When the (011) surface of SrMo5O8 [P21/c] is calculated with DFT (r2SCAN), the E_vac − E_VBM is 3.26 eV.